Computed values

Task: estimate the LAK on r2SCAN geometries result for a Zn atom (bonded to 4 O; 3.26 Å from the defect) at an O vacancy holding one H (charge -1; as H on metal; the missing O was bonded to 2 Ga and 1 Zn; nearest metals Ga at 1.6 Å, Zn at 1.7 Å, Ga at 2.1 Å, Ga at 3.1 Å and Zn at 3.5 Å) in amorphous phase of InGaZnO4 (3 K/ps quench) (remark: such values missed their lab check; a learned potential made the glass; it may ionize in a larger cell; metals trap two of the electrons, and in HSE06 such forms are almost never as stable as charge +1).
Answer: quadrupole coupling C_Q of ⁶⁷Zn -19.5 MHz

Q: What does r²SCAN give for a Zn atom (bonded to 5 O; to 4 O without the defect; 2.82 Å from the defect) at interstitial H (charge +1; as a hydroxyl; nearest metals Zn at 2.6 Å, In at 2.8 Å, Zn at 2.8 Å, In at 2.9 Å and Ga at 3.0 Å) in a-In–Ga–Zn–O with cation ratio In:Ga:Zn = 5:1:3 (remark: such values missed their lab check; a learned potential made the glass; includes a lasting rearrangement of the glass; the sign means little, as η is near 1)?
A: The quadrupole coupling C_Q of ⁶⁷Zn is -22.2 MHz and the field-gradient asymmetry η is 0.96.

Q: What does r²SCAN give for a Zn atom (bonded to 4 O; 2.92 Å from the defect) at interstitial H (charge +1; as a hydroxyl; nearest metals Zn at 2.4 Å, Zn at 2.4 Å, Zn at 2.5 Å, Zn at 2.9 Å and Zn at 2.9 Å) in amorphous In-Zn mixed oxide with a molar In-to-Zn ratio of 1:3 (remark: such values missed their lab check; a learned potential made the glass)?
A: The quadrupole coupling C_Q of ⁶⁷Zn is 18.2 MHz and the field-gradient asymmetry η is 0.43.

Task: estimate the LAK on r2SCAN geometries result for a Zn atom (bonded to 4 O; 2.54 Å from the defect) at interstitial H (charge +1; as a hydroxyl; nearest metals Zn at 2.2 Å, Zn at 2.4 Å, Zn at 2.5 Å, Ga at 2.7 Å and Zn at 2.9 Å) in amorphous Ga-Zn mixed oxide with a molar Ga-to-Zn ratio of 2:1 (remark: such values missed their lab check; a learned potential made the glass).
Answer: quadrupole coupling C_Q of ⁶⁷Zn 23.3 MHz